Simulation summary

Compound	Symmetry	System	Functional	Remark	Result
alpha-quartz GeO2	P3121	Au on Ge's site	r2SCAN with HSE06 band edges	spin-orbit coupling matters here, and is left out; less sure for a partly filled d or f shell; an unsure finite-size correction; the host's gap may be too narrow	transition level above valence band (-1/-3) 4.86 eV; transition level below conduction band (-1/-3) 0.62 eV
rhombohedral LiNbO3	R3c	manganese-on-lithium substitution	HSE06	a less sure level; less sure for a partly filled d or f shell; a charge may not be stable; the carriers may be the host's own; the host's gap is unsure; this method missed its lab check	transition level above valence band (+5/+4) 0.50 eV; transition level below conduction band (+5/+4) 4.63 eV; transition level above valence band (+4/+3) 0.58 eV; transition level below conduction band (+4/+3) 4.55 eV